GaMg<sub>2</sub> (space group No. 194), point defect In<sub>Mg</sub>, substitution level 1/36 by WC (remark: doubtful: it includes the strain energy of another functional's geometry) -> substitution energy 0.00 eV
GaZnZr<sub>4</sub>C<sub>2</sub> (space group No. 187), point defect Nb<sub>Zr</sub> (site 1 of 2), substitution level 1/16 by PET-OMat-S (machine-learned potential) -> substitution energy 0.29 eV
Al<sub>3</sub>In<sub>2</sub>P<sub>3</sub>As<sub>2</sub> (space group No. 44), point defect Zn<sub>Al</sub> (site 2 of 3), substitution level 1/15 by PBEsol -> substitution energy 1.30 eV
Cu2ZnAsS4 (space group I-42m), Cl substituting for S, 1 in 16 by PET-OMat-S (machine-learned potential) -> substitution energy -1.10 eV
Ti<sub>2</sub>FeKO<sub>6</sub> (space group No. 15), point defect F<sub>O</sub> (site 3 of 3), substitution level 1/24 by HSE06 (remark: not the ground state) -> substitution energy -0.90 eV
L10 FeNi (space group No. 123), point defect Sn<sub>Fe</sub>, substitution level 1/16 by PBEsol -> substitution energy 0.12 eV
RhIrLa<sub>2</sub>Mg<sub>4</sub> (space group No. 38), point defect Li<sub>Mg</sub> (next to 2 Ir, 5 La, 4 Mg and 1 Rh), substitution level 1/12 by r2SCAN+SOC (remark: doubtful: it includes the strain energy of another functional's geometry) -> substitution energy 0.44 eV
AlGaSrS<sub>4</sub> (space group No. 125), point defect Hg<sub>Al</sub>, substitution level 1/4 by PET-OMat-S (machine-learned potential) -> substitution energy 3.98 eV
Zr<sub>5</sub>Si<sub>4</sub> (space group No. 193), point defect In<sub>Si</sub> (13-fold site), substitution level 1/16 by GAM (remark: doubtful: it includes the strain energy of another functional's geometry) -> substitution energy 2.03 eV
RbH<sub>2</sub>OF (space group No. 62), point defect Cl<sub>F</sub>, substitution level 1/8 by PBEsol -> substitution energy 1.90 eV
In2AlTe4 (space group I-42m), Ge substituting for In, 1 in 8 by AM05 (remark: doubtful: it includes the strain energy of another functional's geometry) -> substitution energy 0.58 eV
AlInSe<sub>2</sub> (space group No. 9), point defect S<sub>Se</sub> (site 2 of 2), substitution level 1/16 by TM (remark: doubtful: it includes the strain energy of another functional's geometry) -> substitution energy -0.39 eV
monoclinic La<sub>2</sub>SiO<sub>5</sub>, point defect Ba<sub>La</sub> (7-fold site), substitution level 1/8 by r2SCAN -> substitution energy 4.51 eV
Ru<sub>2</sub>SrGeAs (space group No. 107), point defect Fe<sub>Ru</sub>, substitution level 1/10 by r2SCAN+rVV10 -> substitution energy 1.18 eV
SnSiTe<sub>3</sub> (space group No. 2), point defect In<sub>Sn</sub>, substitution level 1/6 by PET-OMat-S (machine-learned potential) -> substitution energy 0.14 eV
tetragonal VLaO<sub>4</sub>, point defect Ta<sub>La</sub>, substitution level 1/6 by LDA (remark: doubtful: it includes the strain energy of another functional's geometry) -> substitution energy 5.39 eV
Nb<sub>5</sub>Se<sub>4</sub> (space group No. 87), point defect Lu<sub>Nb</sub> (12-fold site), substitution level 1/15 by PET-OMAD-S (machine-learned potential) -> substitution energy 0.48 eV
SnFe<sub>8</sub>Hf<sub>3</sub> (space group No. 8), point defect Mn<sub>Fe</sub> (site 2 of 4), substitution level 1/24 by GAM (remark: doubtful: it includes the strain energy of another functional's geometry) -> substitution energy 0.32 eV
GaZn<sub>3</sub>Pt<sub>4</sub> (space group No. 12), point defect Tl<sub>Ga</sub>, substitution level 1/4 by r2SCAN+D3(BJ) -> substitution energy 2.03 eV
AlCo<sub>2</sub>U<sub>2</sub> (space group No. 127), point defect Fe<sub>Co</sub>, substitution level 1/12 by GAM (remark: doubtful: it includes the strain energy of another functional's geometry) -> substitution energy 0.45 eV
In2Ga2P3Sb (space group Pm), Se substituting for Sb, 1 in 4 by WC (remark: doubtful: it includes the strain energy of another functional's geometry) -> substitution energy -1.32 eV
Au<sub>2</sub>Nb (space group No. 191), point defect Cd<sub>Nb</sub>, substitution level 1/9 by PBEsol (remark: doubtful) -> substitution energy 1.09 eV
B11 AgTi (space group No. 129), point defect W<sub>Ag</sub>, substitution level 1/16 by WC (remark: doubtful: it includes the strain energy of another functional's geometry) -> substitution energy 2.13 eV
kagome-staircase V<sub>2</sub>Ni<sub>3</sub>O<sub>8</sub>, point defect Cu<sub>Ni</sub> (site 2 of 2), substitution level 1/6 by HSE06 (remark: doubtful: it includes the strain energy of another functional's geometry) -> substitution energy 1.98 eV